Calculations on HfZrN2 (P-1) with PET-MAD-S 1.6 (machine-learned potential) yield a volume of 11.8 A^3/atom.
Calculations on Ti2AgScO6 (I-42m) with PBE yield a volume of 11.1 A^3/atom.